Simulation summary

Within r²SCAN, C1 N2 O1 Zn2 (space group #115) is found to have a G of 20 GPa and a Young's modulus (Y) of 57 GPa.
Within r²SCAN, Co2 P2 Pr1 (space group #139) is found to have a G of 66 GPa and a Young's modulus (Y) of 166 GPa.
rocksalt SrS (space group #225) was studied in r²SCAN+rVV10, where its G equals 36 GPa and its Young's modulus (Y) equals 89 GPa.
Cu2 La3 Sb4 (space group #122) was studied in r²SCAN, where its G equals 34 GPa and its Young's modulus (Y) equals 88 GPa.
Within r²SCAN+rVV10, GeNb2Te4 (space group P21/c) is found to have a G of 26 GPa and a Young's modulus (Y) of 64 GPa.
Within r²SCAN, Ca3 P2 (space group #12) is found to have a G of 24 GPa and a Young's modulus (Y) of 61 GPa.
Within r²SCAN, Hf1 Mg1 N2 (space group #166) is found to have a G of 144 GPa and a Young's modulus (Y) of 347 GPa.
Fe5GaGe2 (space group I4/mmm) was studied in r²SCAN, where its G equals 59 GPa and its Young's modulus (Y) equals 155 GPa.